Simulation summary

Calculations on hexagonal In₃V₂NiSe₆ [P-62m] with DFT (LDA) (remark: doubtful: the cell and its end members may not have kept one structure) yield an energy relative to the composition-weighted average of InVSe₂ and InNiSe₂ in their P-6m2 forms of 75.17 meV atom⁻¹.